Calculated properties

At the r2SCAN+U level, tetragonal WLi₂F₆ (P4₂/mnm) shows an occupation n_5d per W atom of 3.3, a DOS-weighted average of E − E_VBM over occupied W 5d states of -4.06 eV, an occupation n_2p per F atom of 5.6 and a DOS-weighted average of E − E_VBM over occupied F 2p states of -5.13 eV.
At the r2SCAN+rVV10 level, C10H8N2O4S (P-1) shows an occupation n_2p per C atom of 2.7, a DOS-weighted average of E − E_VBM over occupied C 2p states of -4.63 eV, an occupation n_1s per H atom of 0.6, a DOS-weighted average of E − E_VBM over occupied H 1s states of -5.90 eV, an occupation n_2p per O atom of 4.9 and a DOS-weighted average of E − E_VBM over occupied O 2p states of -2.99 eV.
According to r2SCAN meta-GGA, monoclinic CuLa₂S₄ (P2₁/c) has an occupation n_5d per La atom of 1.8, an occupation n_4f per La atom of 0.2, a DOS-weighted average of E − E_VBM over occupied La 4f states of -1.73 eV, an occupation n_3d per Cu atom of 9.7, a DOS-weighted average of E − E_VBM over occupied Cu 3d states of -1.77 eV and an occupation n_3p per S atom of 4.7.
At the r2SCAN+rVV10 level, monoclinic C₉H₁₁FN₂O₅ (P2₁) shows an occupation n_2p per C atom of 2.4, a DOS-weighted average of E − E_VBM over occupied C 2p states of -5.60 eV, an occupation n_1s per H atom of 0.6, a DOS-weighted average of E − E_VBM over occupied H 1s states of -5.75 eV, an occupation n_2p per O atom of 4.6 and a DOS-weighted average of E − E_VBM over occupied O 2p states of -3.42 eV.